| compound | case | functional | remark | clamped-film piezoelectric coefficient d33,f along the film normal [pm/V] |
|---|---|---|---|---|
| polar orthorhombic (Pca21) Hf0.5Zr0.5O2 with Sc on 6.25% of the cation sites and compensating vacancies on 1.56% of the O sites | (111)-oriented film, ε = -2% (biaxial), one Hf15Zr15Sc2O63 special quasirandom structure, monodomain, x1 along the long cell axis, x3 along P referenced to fluorite | LDA | not checked against measurements | -2.39 |
| polar Pca2₁ orthorhombic Hf0.5Zr0.5O2 | (101)-oriented film, ε = -1% (biaxial), one Hf16Zr16O64 special quasirandom structure, monodomain, x1 along the long cell axis, x3 along P referenced to fluorite | r2SCAN | not checked against measurements | -5.00 |
| GaN in the wurtzite structure | (0001)-oriented film, ε = -2% (biaxial), monodomain | r2SCAN+rVV10 | not checked against measurements | 1.31 |
| Hf0.5Zr0.5O2:(La,Ta) in the polar Pca2₁ phase, on 6.25% and 6.25% of cation sites respectively | (001)-oriented film, ε = -2% (biaxial), one Hf14Zr14La2Ta2O64 special quasirandom structure, monodomain, x1 along the long cell axis, x3 along P referenced to fluorite | LDA | not checked against measurements | -3.16 |
| polar orthorhombic (Pca21) HfO2 with Sr on 3.12% of the cation sites and compensating vacancies on 1.56% of the O sites | (001)-oriented film, ε = +2% (biaxial), one Hf31SrO63 special quasirandom structure, monodomain, x1 along the long cell axis, x3 along P referenced to fluorite | PBEsol | not checked against measurements | -6.06 |
| Sc-doped wurtzite AlN with Sc on 33.3% of cation sites | (0001) film, +2% biaxial strain, one Al32Sc16N48 SQS, single-domain | r2SCAN+rVV10 | not checked against measurements | 20.30 |
| polar orthorhombic (Pca21) Hf0.5Zr0.5O2 with Ca on 3.12% of the cation sites and compensating vacancies on 1.56% of the O sites | (111)-oriented film, ε = 0% (biaxial), one Zr16Hf15CaO63 special quasirandom structure, monodomain, x1 along the long cell axis, x3 along P referenced to fluorite | r2SCAN | not checked against measurements | -2.35 |
| B-doped wurtzite GaN with B on 8.33% of cation sites | (0001) film, +3% biaxial strain, one Ga44B4N48 SQS, single-domain | LDA | the same calculation in r2SCAN+rVV10 missed its lab check | 3.06 |